Computed values

Compound & Symmetry & Case & Theory & E$_{vac}$ − E$_F$ [eV] & experimental value \\
\hline
Pd3S2 & R32 & (10-11) surface & r2SCAN & 4.90 & - \\
(102) WCr$_2$ surface & I4/mmm, #139 & - & r2SCAN & 4.51 & - \\
(0001) Sc$_5$Ge$_3$ surface & P6$_3$/mcm, #193 & - & PBEsol & 2.76 & - \\
(0001) corundum-type titanium sesquioxide surface & R$\bar{3}$c, #167 & - & r2SCAN+rVV10 & 3.48 & Ti2O3 (R-3c): work function = 3.9 eV (single crystal, (10-12) face, UHV cleaved) \\
(311) WIr$_2$ surface & Cmcm, #63 & - & r2SCAN & 5.09 & - \\
(11$\bar{2}$0) NiAs-type platinum monobismuthide surface & P6$_3$/mmc, #194 & - & r2SCAN & 4.36 & - \\
(10$\bar{1}$2) Zr$_5$Pb$_3$ surface & P6$_3$/mcm, #193 & - & r2SCAN+rVV10 & 4.09 & - \\
(10$\bar{1}$0) Sc$_{10}$Ge$_3$Sb$_3$ surface & P$\bar{6}$2m, #189 & - & r2SCAN+rVV10 & 4.26 & - \\
(211) Mo$_2$Si surface & I4/mcm, #140 & - & r2SCAN & 4.48 & - \\
(01$\bar{1}$1) Sc$_3$Mg$_2$Tc surface & P$\bar{3}$m1, #164 & - & r2SCAN+rVV10 & 3.34 & - \\
(10$\bar{1}$2) Sc$_2$Fe$_3$Si surface & P6$_3$/mmc, #194 & - & r2SCAN & 3.32 & - \\
TiAlSi & Cmcm & (131) surface & r2SCAN & 4.24 & - \\
(110) Li$_2$IrAl surface & F$\bar{4}$3m, #216 & - & PBEsol & 3.89 & - \\
(103) Zr$_2$Nb$_2$Pt surface & I4/mmm, #139 & - & r2SCAN+rVV10 & 3.76 & - \\
Fe2GeSi & P4/mmm & (110) surface, no spin & r2SCAN & 4.80 & - \\
NiCu4Al5 & C2/m & (20-1) surface, no spin & r2SCAN & 4.46 & - \\
Y4Se3S2 & C2/m & (201) surface & PBEsol & 3.50 & - \\
(231) RhIr$_4$ surface & I4/m, #87 & - & r2SCAN+rVV10 & 5.24 & - \\
(201) Mn$_2$FeGaN surface & C2/m, #12 & - & r2SCAN & 4.80 & - \\
(111) β-tungsten surface & - & - & r2SCAN & 4.33 & W (phase not stated): work function = 4.49 eV (single crystal, (111) face, hot surface, surface ionisation) \\
Dy2Rh3Si5 & C2/c & (001) surface & r2SCAN & 4.19 & - \\
Sc3Te & Cmcm & (112) surface & PBEsol & 3.46 & - \\
(0001) LaIn$_2$Se$_4$ surface & R$\bar{3}$m, #166 & - & rev-vdW-DF2 & 4.59 & - \\
(0001) 1T-molybdenum(IV) sulfide surface & - & - & r2SCAN+rVV10 & 5.32 & MoS2 (P63/mmc): work function = 4.6 eV (bare flake, before TiO2 deposition, UPS) \\